DFT results

Crystal; Symmetry; Case; Theory; Remark; CBM depth below vacuum [eV]
Ga₂BP₃(112̄0) surface; P3m1; d_slab = 3.6 Å; TM; -; 3.87
BiSbSeTe₂; R3̄m; sheet, 3 layers thick; rev-vdW-DF2; doubtful; 4.78
wolframite-type scandium tantalate(110) surface; -; d_slab = 11.0 Å; vdW-DF-cx; -; 3.22
ordered PbS₀.₂Se₀.₄Te₀.₄(001) surface; Immm; d_slab = 11.0 Å; r²SCAN; -; 3.97
cobalt tellurite (CoTeO₃); Pnma; (001)-oriented surface, d_slab = 10.5 Å; r²SCAN; not the ground state; 3.64
Pb3Sn2S4Se; I4mm; (100) surface, 6.2 Å film; HSE; doubtful: the cells may differ in a second way, such as a distortion that only some of them made, so their differences needn't come from the stated change; 3.74
La2Ta2O5Se2; I4/mmm; (101) surface, 8.0 Å film; r²SCAN; -; 4.88
NaAuO2; Cmcm; (100) surface, 3.6 Å film; r²SCAN; -; 3.00
ZnBeSe₂; -; (010) film, ~8 Å thick ({110} of the parent cubic lattice), outermost Se replaced by Te; vdW-DF2; -; 3.86
K2AgVS4; Fddd; (010) surface, 16.1 Å film; DFT-LDA; -; 4.21
Mg₂BN₂Br; -; (010) film, approx. thickness 10 Å, P instead of the outermost B; GGA-PBEsol; -; 3.03
ordered Rb₀.₅Na₀.₅HgBr₃(112̄0) surface; R3̄; d_slab = 7.1 Å; HSE; doubtful: the cells may differ in a second way, such as a distortion that only some of them made, so their differences needn't come from the stated change; 3.66